Relaxed structures from a DFT study of the reaction Si2Cl6* → 2 SiCl3* on Si-terminated C54-TiSi2(111) precovered with 3.7 CH3CH(CH3)O per nm²

They can include metastable forms and reference structures, such as a clean host or a free molecule. Learned potentials proposed many of the starting structures, and made any amorphous part.

A slab (C15H35O5Si48Ti24), relaxed in rev-vdW-DF2 with the first 30 atoms held:
127
Lattice="11.8869 0 0 -3.2621 11.4608 0 0 0 27.5" pbc="T T F"
Si 0.07 2.651 6
Si 6.014 2.651 6
Si 2.945 6.471 6
Si 8.889 6.471 6
Si -0.123 10.292 6
Si 5.82 10.292 6
Si 3.042 1.896 6.934
Si 8.986 1.896 6.934
Si -0.026 5.716 6.934
Si 5.917 5.716 6.934
Si 2.849 9.536 6.934
Si 8.792 9.536 6.934
Ti 5.072 0.384 7.256
Ti 11.016 0.384 7.256
Ti 2.004 4.204 7.256
Ti 7.947 4.204 7.256
Ti -1.065 8.024 7.256
Ti 4.879 8.024 7.256
Ti -0.968 3.448 8.19
Ti 4.975 3.448 8.19
Ti 1.907 7.269 8.19
Ti 7.85 7.269 8.19
Ti -1.162 11.089 8.19
Ti 4.782 11.089 8.19
Si 1.062 1.936 8.512
Si 7.005 1.936 8.512
Si 3.937 5.757 8.512
Si 9.88 5.757 8.512
Si 0.868 9.577 8.512
Si 6.812 9.577 8.512
Si 3.984 1.196 9.439
Si 9.946 1.195 9.448
Si 0.92 5.03 9.448
Si -2.124 8.847 9.448
Si 3.799 8.845 9.441
Si 6.862 5.016 9.463
Si 8.863 3.439 9.726
Si 2.922 3.455 9.728
Si -0.137 7.281 9.688
Si 5.8 7.269 9.715
Si 2.709 11.098 9.739
Si 8.678 11.082 9.721
Si 8.735 6.489 10.523
Si 5.902 2.727 10.573
Si -0.034 2.752 10.576
Si 2.814 6.498 10.564
Si 5.7 10.322 10.561
Si -0.195 10.341 10.704
Ti 1.972 1.189 11.059
Ti 7.944 1.179 11.114
Ti -1.111 5.022 11.082
Ti 4.841 5.019 11.141
Ti 1.819 8.78 11.076
Ti 7.749 8.806 11.093
Ti 10.926 0.362 11.925
Ti 7.848 4.243 11.94
Ti 4.732 8.026 11.874
Ti -1.136 8.054 11.851
Ti 4.923 0.345 12.001
Ti 1.91 4.231 11.959
Si 3.95 2.715 12.193
Si 9.897 2.736 12.18
Si 0.884 6.529 12.207
Si 6.725 6.562 12.245
Si -2.192 10.328 12.183
Si 3.696 10.321 12.183
Si 0.376 2.261 12.911
Si 6.302 2.335 12.891
Si 9.074 6.484 12.863
Si 6.025 10.159 12.932
Si 3.193 6.33 13.112
Si 0.04 9.387 13.575
O 0.796 10.917 13.812
O 1.142 3.463 13.87
O 6.994 3.557 13.919
H 8.813 3.036 14.747
H 10.587 4.438 14.651
H 4.469 1.19 14.788
O 3.291 6.171 14.798
H 1.043 5.215 14.913
H 2.045 0.803 15.009
H 5.318 6.585 15.01
H -0.658 6.943 14.982
H 4.024 8.738 14.973
C 4.12 0.192 15.103
C 7.813 3.329 15.112
C 0.799 4.163 15.119
O 0.107 8.866 15.152
H 8.292 5.44 15.251
H 7.235 1.26 15.371
C -0.669 4.012 15.445
H 9.343 8.531 15.392
H 2.831 10.851 15.491
H 10.954 2.949 15.58
C 4.379 6.691 15.593
C 2.742 0.335 15.719
C -0.553 7.735 15.749
C 7.234 2.201 15.939
H 2.739 3.599 15.877
C 7.883 4.634 15.878
C 4.151 8.163 15.903
H -0.924 10.827 16.036
C 1.888 11.028 16.028
H 6.201 2.436 16.245
C 1.696 3.635 16.219
H 6.881 4.93 16.213
C -1.941 8.144 16.227
H -0.887 4.537 16.387
H 5.013 8.582 16.448
H 1.531 10.076 16.431
H 1.374 2.632 16.53
H 1.316 6.934 16.494
H 3.247 8.292 16.517
H 2.824 0.981 16.604
H 4.631 4.795 16.625
H 9.42 7.275 16.655
H 7.838 2.049 16.847
H 8.529 4.516 16.761
H 5.351 0.257 16.862
C 4.471 5.857 16.862
C 0.338 7.25 16.883
H -1.87 8.919 17.006
H 1.641 4.304 17.09
H 3.54 5.945 17.443
H -0.128 6.402 17.407
H 5.303 6.208 17.491
H 0.49 8.058 17.616
